Within DFT (r2SCAN), a (001) slab of orthorhombic Y₂Co₂In intermetallic in No. 65 (terminated by a half-occupied layer of Y, with Co₂In beneath) is found to have a surface energy of 1.55 J/m².

A (111) slab of cubic V₆CoGa intermetallic in No. 200 (terminated by a half-occupied layer of Ga, with 3 V beneath) was studied in DFT (r2SCAN), where its surface energy equals 2.72 J/m².

A (103) slab of triclinic vanadium oxide V₆O₁₁ in No. 2 (terminated by a half-occupied layer of O, with a half-occupied layer of O, 2 O and 2 O beneath) was studied in DFT (r2SCAN), where its surface energy equals 0.92 J/m².

Within DFT (r2SCAN), a (001) slab of monoclinic calcium iron nitride Ca₂FeN₂ in No. 12 (Fe-terminated, with N beneath) is found to have a surface energy of 1.15 J/m².

Within r2SCAN+rVV10, a (101) slab of alpha-SnSe (terminated by a half-occupied layer of Sn, with Sn beneath) is found to have a surface energy of 0.38 J/m².

Within DFT (r2SCAN), a (115) slab of tetragonal SrCa₁₉ intermetallic in No. 123 (SrCa₁₉-terminated, with SrCa₁₉ beneath) is found to have a surface energy of 0.50 J/m².

The (011) surface of CuMoF6 in P-1 (ending in half a plane of Cu over F) was studied in r2SCAN+U, where its surface energy equals 0.50 J/m².

Within DFT (r2SCAN), a (10-14) slab of rhombohedral scandium gold aluminum germanide ScAuAl₄Ge₂ in No. 166 (Al-terminated, with Al and Ge beneath) is found to have a surface energy of 0.88 J/m².

Within r2SCAN+rVV10, the (111) surface of Sr2SnGeTe4 in P2/m (ending in Sr2SnGeTe4 over Sr2SnGeTe4) is found to have a surface energy of 0.34 J/m².

Within DFT (r2SCAN), a (0001) slab of rhombohedral hafnium titanium nitride Hf₃TiN₄ in No. 166 (terminated by a half-occupied layer of Ti, with N beneath) is found to have a surface energy of 2.78 J/m².

Within DFT (r2SCAN), a (101) slab of tetragonal MgPd₄Cu₃ intermetallic in No. 123 (terminated by a half-occupied layer of MgCu, with 2 Pd beneath) is found to have a surface energy of 1.80 J/m².

Within DFT (r2SCAN), the (001) surface of NbMn2P12 in C2/c (ending in P over Mn) is found to have a surface energy of 1.13 J/m².